Compound & System & Method & Remark & ΔEr for forming the adsorbed products from the non-interacting reactants [eV] \\
\hline
a-HfO2 slab with 6.7 surface OH per nm² & reaction O-[C8H11O2Si]* + HfCp(NMe2)3 → O-Hf(C5H5)(NMe2)2* + [C8H11O2Si]NMe2* (HfCp(NMe2)3 = (cyclopentadienyl)tris(dimethylamido)hafnium) at a full inhibitor layer of trimethoxy(phenyl)silane (bound by SiPh(OMe)3 + H* → SiC8H11O2* + CH4O; 2.5 per nm²), less one molecule per cell,, 1.19 nm² periodic slab model & HSE06-D3(BJ)//r2SCAN+rVV10 & not checked against measurements; a spectator ligand has slipped on or left its metal; one patch of a glass that a learned potential made; other bonds change too; the reference layer relaxed to a lower form & 0.82 \\